{"formula": "GaSeCl (0 1 0) surface", "sg": "#31", "xc": "r2SCAN+rVV10", "ionization potential [eV]": 7.64}
{"formula": "Hf11Zr7N24 (1 0 0) surface", "sg": "#38", "xc": "r²SCAN", "ionization potential [eV]": 5.16}
{"formula": "Ge2ON2 (1 1 0) surface", "sg": "#36", "xc": "r²SCAN", "ionization potential [eV]": 6.80}
{"formula": "BeAl4Te7 (2 0 -1) surface", "sg": "#4", "xc": "r²SCAN", "ionization potential [eV]": 5.52}